trigonal Mg2ZnO3 (No. 164), +2% biaxial strain in (0001), no Poisson relaxation
functional: GGA-PBEsol
remark: doubtful
hole mass (harmonic mean over directions): 2.018 m_e

trigonal WSSe (No. 164)
functional: PBE+D3(BJ)
remark: doubtful: the gap is so narrow that the bands may be inverted
hole mass (harmonic mean over directions): 0.928 m_e

cubic Hf3SnO8 (No. 215)
functional: revPBE
remark: doubtful
hole mass (harmonic mean over directions): 1.633 m_e

Rb2KFeF6 (Fm-3m)
functional: GGA-PBEsol
remark: doubtful
hole mass (harmonic mean over directions): 3.192 m_e